- tetragonal Ru3WSi2 in P4/mmm, tetragonal: MS1 (remark: doubtful: it includes the strain energy of another functional's geometry) formation energy -0.45 eV per atom
- M'-lutetium orthotantalate, neutral O interstitial, 24-atom cell, μi = μi(pure element): SevenNet-l3i5 (machine-learned potential) formation energy 1.92 eV
- SnSi4Ge5 in R3m, neutral Ge vacancy (site 2 of 5), 30-atom cell, from the pure elements: optB88-vdW (remark: doubtful: it includes the strain energy of another functional's geometry) formation energy 2.00 eV
- (100) tetragonal SnInZn2Ba surface in P4/nmm, tetragonal, 7.0 Å thin film: HISS work function 3.51 eV
- tetragonal ordered CdSe0.5S0.5 in P-4m2, tetragonal: HSE06@PBE calculated band gap 1.65 eV
- orthorhombic V2WNbS8 in Pmm2, orthorhombic: r²SCAN+D3(BJ) density of states within about 0.4 eV of the Fermi level 0.280 states/eV per atom, spin polarisation near the Fermi level -33.58 %, largest spin moment on one atom 1.302 μB
- FeCoSi, (010) film, about 7 Å thick, with Zr for the outermost Co: DFT (r2SCAN) (remark: doubtful) work function 3.60 eV
- hexagonal Al3CuMg3Ge2 in P-62m, hexagonal: DFT (r2SCAN) volume 17.2 Å³ per atom